DFT results

| formula | space group | system | theory | remark | result |
|---|---|---|---|---|---|
| monoclinic thallium tin cadmium telluride (Tl2SnCd2Te4) | C2/m, No. 12 | fixed Tl2SnZn2Te4 cell | HISS+SOC | - | calculated minimum vertical band gap 1.386 eV |
| cubic VTi3 intermetallic | Fm-3m, No. 225 | - | GGA-PBEsol | doubtful | magnetic moment 0.05 μB/atom |
| 15R-ZnS | - | uniaxial strain ∥ [1-100]: -3% | LDA | - | elastic strain energy 5.079 meV atom⁻¹; σ_uniaxial (tensile > 0) -2.792 GPa |
| cubic ordered CdS0.25Se0.75 | P-43m, No. 215 | - | GGA-PBEsol | - | frequency of the lowest Γ-point optical mode (negative values denote imaginary frequencies) 40.48 cm⁻¹; direction-averaged lattice contribution to the thermal conductivity at 300 K 8.011 W/(m K); isotopically pure lattice thermal conductivity κ_pure at 300 K, averaged over x, y and z 8.235 W/(m K) |
| TiNiGe | Pnma | +2% uniaxial strain along [010] | r²SCAN | - | cell volume per atom 13.8 Å³ per atom |
| triclinic manganese chromium selenide (MnCr2Se4) | P-1, No. 2 | - | vdW-DF2 | - | calculated band gap 0.15 eV |
| hexagonal scandium carbide (ScC2) | P6/mmm, No. 191 | fixed ScB2 cell | AM05 | - | D(E) averaged from about 0.2 eV below to about 0.2 eV above E_F 0.520 states/eV per atom; average Fermi velocity 5.764 10⁵ m/s |
| ZrAuZn | I4mm | - | r²SCAN | - | ρ_0λ averaged over transport directions 9.534 10⁻¹⁶ Ω m²; ρλ perpendicular to the c-axis 8.748 10⁻¹⁶ Ω m²; ρ × λ parallel to the c axis 11.62 10⁻¹⁶ Ω m²; Hill-averaged Poisson ratio 0.377 |
| Mg2Hg2ZnS5 | Cm | - | PET-OMat-S (machine-learned potential) | - | heat of formation -0.77 eV atom⁻¹ |
| monoclinic SnZr2Se3Te3 | Cm, No. 8 | - | rVV10 | - | bulk modulus 29 GPa |
| tetragonal cesium silver magnesium telluride (CsAgMgTe2) | I-4m2, No. 119 | - | PET-OMat-S+D3(BJ) (machine-learned potential) | - | frequency of the lowest Γ-point optical mode (negative values denote imaginary frequencies) 44.52 cm⁻¹ |
| CSi3 | R3m | - | r²SCAN | without LO-TO splitting | top zone-centre optical mode 769 cm⁻¹ |